Simulation summary

Q: What does harmonic transition-state theory on optB88-vdW//rev-vdW-DF2 give for CHOH* → CH* + OH* on Al-terminated γ-TiAl(110) (remark: the same calculation in rev-vdW-DF2 missed its lab check on barriers)?
A: The log10 of the forward rate constant in s⁻¹ (200 °C) is 13.0, the log10 of the forward rate constant in s⁻¹ (300 °C) is 13.0, the log10 of the forward rate constant in s⁻¹ (400 °C) is 13.0 and the log10 of the backward rate constant in s⁻¹ (300 °C, per site at unit coverages) is -6.8.

Q: What does harmonic transition-state theory on optB88-vdW//rev-vdW-DF2 give for the reaction Ru(hfac)* + O* → Ru* + CF3C(O)2CHC(CF3)O* on Ru(0001) (hfac: hexafluoroacetylacetonate) (remark: the same calculation in rev-vdW-DF2 missed its lab check on barriers; the saddle is only one stage's, and another may be higher; a lower path, on which other bonds change too, may exist; the barrier may be far too high, as the path may not begin at the reactant's lowest pose; DFT didn't follow the whole path)?
A: The log10 of the forward rate constant in s⁻¹ (200 °C, per site at unit coverages) is -10.4, the log10 of the forward rate constant in s⁻¹ (300 °C, per site at unit coverages) is -6.3, the log10 of the forward rate constant in s⁻¹ (400 °C, per site at unit coverages) is -3.3 and the log10 of the backward rate constant in s⁻¹ (300 °C, per site at unit coverages) is 3.1.